First-principles data

Calculations on the lead hafnium titanium oxide Pb2HfTiO6 (space group #87) with SevenNet-0 (machine-learned potential) yield an atomic volume of 13.3 Å^3/atom.

Calculations on Si2GeO6 (space group #5) with DFT-PBEsol yield a formation energy from the elements of -2.48 eV atom⁻¹.

With DFT-PBE, we obtain for NaLiTaNbO6 (space group #146) a hole effective mass mh* harmonically averaged over directions of 2.314 m_0.

Calculations on iodine substituting for tellurium in PtMoSe3Te (space group #156) (1 out of 4) with r2SCAN+rVV10 (remark: doubtful: it includes the strain energy of another functional's geometry) yield a substitution energy of 0.59 eV.